First-principles data

DD-PBE0 on HSE06 geometries predicts that a nearest-neighbor N$_{\mathrm{O}}$–N$_{\mathrm{O}}$ pair in hexagonal lanthanum oxide (P$\bar{3}$m1) (charge +3, spin 1/2, on the O site with 4 La at a mean 2.39 Å and the O site with 4 La at a mean 2.39 Å, about Ci symmetry, nucleus: La with 6 O at 2.34 to 2.64 Å and 1 N at 2.99 Å, 2.99 Å from the atom with the most spin, mean of 2 alike) (remark: the isotropic part lacks core polarization) has an isotropic part of the ¹³⁹La hyperfine tensor of -3.31 MHz and an anisotropic ¹³⁹La hyperfine coupling constant b (A∥ = a + 2b) of -0.24 MHz.